Y2ZrO5 in Cmcm, ion: Cu, by: interstitial, directions: 1 by a search for hops corrected in HSE06 (with a learned potential, which alone relaxed some or all structures) → migration barrier for interstitial Cu along the easiest path, by HSE06 1.271 eV
SrGe4O9 in P321 by a search for hops corrected in HSE06 (with a learned potential, which alone relaxed some or all structures) (remark: here with no correction for the supercell's size) → migration barrier for interstitial Cu along the easiest path, by HSE06 1.128 eV